Calculated properties

H in an interstitial position in Ba3Si4P6 in P2_1/m (at the chemical potential limit most favorable to the defect) was studied in r2SCAN with HSE06 band edges, where its charge-state +1 formation energy (E_F at the VB maximum) equals 0.31 eV, its charge-state 0 formation energy (E_F at the VB maximum) equals 1.39 eV and its charge-state -1 formation energy (E_F at the VB maximum) equals 2.51 eV. H in an interstitial position in hafnium titanium sulfide Hf2TiS6 in C2/m (at the chemical potential limit most favorable to the defect) was studied in r2SCAN+rVV10 with HSE06 band edges (remark: further charges may be stable), where its charge-state +1 formation energy (E_F at the VB maximum) equals -0.12 eV, its charge-state 0 formation energy (E_F at the VB maximum) equals 1.04 eV and its charge-state -1 formation energy (E_F at the VB maximum) equals 2.95 eV. Within r2SCAN with HSE06 band edges, a substitutional S impurity at the O site in lithium oxide Li2O2 in C2/m (chemical potentials set by the host's decomposition products) (remark: further charges may be stable) is found to have a charge-state +1 formation energy (E_F at the VB maximum) of 4.67 eV and a charge-state 0 formation energy (E_F at the VB maximum) of 6.55 eV. Within r2SCAN with HSE06 band edges, a substitutional F impurity at the S site in Ag2BeGeS4 in I-4 (at the chemical potential limit most favorable to the defect) is found to have a charge-state +1 formation energy (E_F at the VB maximum) of 0.86 eV, a charge-state 0 formation energy (E_F at the VB maximum) of 1.92 eV and a charge-state -1 formation energy (E_F at the VB maximum) of 3.11 eV.